Computed values

PBEsol on HSE06 geometries gives the W_Hf–F_O pair in HfZrO₄ (Pc) (polar orthorhombic phase, Hf and Zr in alternate (001) planes, charge 0, spin 3/2, on the O site with 2 Hf and 1 Zr at a mean 2.11 Å, about C1 symmetry, nucleus: Zr with 7 O at 2.04 to 2.29 Å, 3.42 Å from the atom with the most spin) (remark: hardly checked against measurements for such a metal; the isotropic part lacks core polarization) a Zr-91 spin-dipolar hyperfine constant A_dip (A∥ = A_iso + 2A_dip) of -0.34 MHz.

DD-PBE0 on HSE06 geometries predicts that the Mg_Zr–Cl_O pair in baddeleyite (ZrO₂) (charge -2, spin 1/2, on the O site with 3 Zr at a mean 2.09 Å, about C1 symmetry, nucleus: Zr with 7 O at 2.03 to 2.28 Å, 3.98 Å from the atom with the most spin) (remark: hardly checked against measurements for such a metal; the orbital term is left out, and may be large; the isotropic part lacks core polarization) has a Zr-91 spin-dipolar hyperfine constant A_dip (A∥ = A_iso + 2A_dip) of 0.85 MHz.

PBEsol on HSE06 geometries gives a vacancy of Zr in ZrSiO4 (I41/amd) (charge -1, spin 1/2, about C1 symmetry, nucleus: Zr with 8 O at 2.11 to 2.29 Å, 4.22 Å from the atom with the most spin) (remark: this charge is never the stable one; the state is in doubt; the isotropic part lacks core polarization) a Zr-91 spin-dipolar hyperfine constant A_dip (A∥ = A_iso + 2A_dip) of -0.19 MHz.

HSE06 hybrid DFT predicts that the Zr_Al–Mg_Al pair in wurtzite AlN (charge -1, spin 1/2, about Cs symmetry, nucleus: Zr with 5 N at 1.99 to 2.73 Å, part of the defect and with the most spin) (remark: hardly checked against measurements for such a metal; the orbital term is left out, and may be large; the isotropic part lacks core polarization) has a Zr-91 spin-dipolar hyperfine constant A_dip (A∥ = A_iso + 2A_dip) of 19.1 MHz.